Crystal, Space group, Theory, Remark, Formation energy from the elements [eV per atom]
cubic Sr2MnReO6, "Fm-3m, No. 225", DFT (PBEsol), doubtful, -2.3